{"formula": "(001) orthorhombic perovskite magnesium metagermanate surface", "case": "7.4 Å thick film", "xc": "LAK", "remark": "doubtful: it includes the strain energy of another functional's geometry", "specific surface energy [J m-2]": 1.48}
{"formula": "(001) monoclinic Ni2Pt surface", "sg": "P2/m", "case": "18.8 Å thick film", "xc": "PET-OMat-S (machine-learned potential)", "specific surface energy [J m-2]": 1.53}